DFT results

Ba-Sr-Zn compound BaSr3Zn2 (space group No. 99)
functional: PBEsol
remark: without LO-TO splitting
highest zone-center phonon frequency: 115 cm⁻¹

Sc4Ga2O (scandium gallium oxide) (space group No. 139)
functional: SevenNet-l3i5 (machine-learned potential)
remark: without LO-TO splitting
highest zone-center phonon frequency: 468 cm⁻¹

InSnSe3 (indium tin selenide) (space group No. 162)
functional: rVV10
remark: without LO-TO splitting
highest zone-center phonon frequency: 216 cm⁻¹

Hf3ZrBi2As2 (space group P3m1)
functional: PET-OMat-S (machine-learned potential)
remark: without LO-TO splitting
highest zone-center phonon frequency: 252 cm⁻¹

Cr-Co compound CrCo5 (space group No. 8)
functional: r2SCAN
remark: doubtful; without LO-TO splitting
highest zone-center phonon frequency: 295 cm⁻¹

InGaNAs (space group No. 156)
functional: PBEsol
remark: without LO-TO splitting
highest zone-center phonon frequency: 539 cm⁻¹

Rh-Co-Ni compound RhCo3Ni2 (space group No. 156)
functional: SevenNet-l3i5 (machine-learned potential)
remark: without LO-TO splitting
highest zone-center phonon frequency: 315 cm⁻¹

Cd2HgZn2Se5 (cadmium mercury zinc selenide) (space group No. 160)
functional: Stillinger-Weber (force field)
remark: without LO-TO splitting
highest zone-center phonon frequency: 318 cm⁻¹

Ta5Cu4Ge4 (space group I4/m)
functional: PET-OMat-S (machine-learned potential)
remark: without LO-TO splitting
highest zone-center phonon frequency: 278 cm⁻¹

LaUAs2 (space group P4/mmm)
functional: SevenNet-0 (machine-learned potential)
remark: without LO-TO splitting
highest zone-center phonon frequency: 162 cm⁻¹

double perovskite La2CoPtO6
functional: PET-OMat-S (machine-learned potential)
remark: without LO-TO splitting
highest zone-center phonon frequency: 569 cm⁻¹

Cr-Rh-Co compound CrRh2Co (space group No. 139)
functional: PET-OMat-S (machine-learned potential)
remark: without LO-TO splitting
highest zone-center phonon frequency: 236 cm⁻¹

Co-Pt-Ni compound Co2Pt2Ni7 (space group No. 12)
functional: PBEsol
remark: without LO-TO splitting
highest zone-center phonon frequency: 281 cm⁻¹

HgSnS (mercury tin sulfide) (space group No. 156)
functional: PBEsol
remark: doubtful: it relaxed to a cell whose proportions differ from the given one's by over 8%; without LO-TO splitting
highest zone-center phonon frequency: 171 cm⁻¹

HfNbInC (hafnium niobium indium carbide) (space group No. 164)
functional: SevenNet-0 (machine-learned potential)
remark: without LO-TO splitting
highest zone-center phonon frequency: 555 cm⁻¹

Tl5Br4I (space group C2/m)
functional: PET-OMat-S (machine-learned potential)
remark: without LO-TO splitting
highest zone-center phonon frequency: 84 cm⁻¹

Ta3GeSi5 (space group C2)
functional: PBEsol
remark: without LO-TO splitting
highest zone-center phonon frequency: 407 cm⁻¹

In5NP3As (space group Cm)
functional: PBEsol
remark: without LO-TO splitting
highest zone-center phonon frequency: 492 cm⁻¹

Pb6S5 (space group C2/m)
functional: r2SCAN
remark: without LO-TO splitting
highest zone-center phonon frequency: 227 cm⁻¹

Na2PdH6 (sodium palladium hydride) (space group No. 225)
functional: PET-OMat-S (machine-learned potential)
remark: without LO-TO splitting
highest zone-center phonon frequency: 1947 cm⁻¹

Ba2AuN2 (barium gold nitride) (space group No. 15)
functional: PBEsol
remark: without LO-TO splitting
highest zone-center phonon frequency: 1311 cm⁻¹

Ni-Cu-Al compound NiCu3Al (space group No. 160)
functional: SevenNet-l3i5 (machine-learned potential)
remark: without LO-TO splitting
highest zone-center phonon frequency: 310 cm⁻¹

Ge5Si (space group No. 4)
functional: PET-OMAD-S (machine-learned potential)
remark: without LO-TO splitting
highest zone-center phonon frequency: 377 cm⁻¹

Ta-Co-Ni compound TaCoNi2 (space group No. 119)
functional: EAM (force field)
remark: without LO-TO splitting
highest zone-center phonon frequency: 289 cm⁻¹

Mg-Pt-Pd compound MgPt4Pd4 (space group No. 139)
functional: MACE-MPA-0 (machine-learned potential)
remark: without LO-TO splitting
highest zone-center phonon frequency: 261 cm⁻¹

InSbTe2 (space group P21/m)
functional: rVV10
remark: without LO-TO splitting
highest zone-center phonon frequency: 131 cm⁻¹

Ti2NbB4 (titanium niobium boride) (space group No. 71)
functional: MACE-MPA-0 (machine-learned potential)
remark: without LO-TO splitting
highest zone-center phonon frequency: 763 cm⁻¹

BaIr4Ge6 (barium iridium germanide) (space group No. 121)
functional: PBEsol
remark: without LO-TO splitting
highest zone-center phonon frequency: 288 cm⁻¹

Sr2ZnGa2 (space group C2/m)
functional: r2SCAN
remark: without LO-TO splitting
highest zone-center phonon frequency: 180 cm⁻¹

BaIrNiAs2 (barium iridium nickel arsenide) (space group No. 119)
functional: MACE-MPA-0 (machine-learned potential)
remark: without LO-TO splitting
highest zone-center phonon frequency: 210 cm⁻¹

Pb3S2Te (space group No. 15)
functional: PBEsol
remark: without LO-TO splitting
highest zone-center phonon frequency: 199 cm⁻¹

Sr2Ag2NiO2Se2 (space group I4/mmm)
functional: CHGNet 0.3.0 (machine-learned potential)
remark: without LO-TO splitting
highest zone-center phonon frequency: 491 cm⁻¹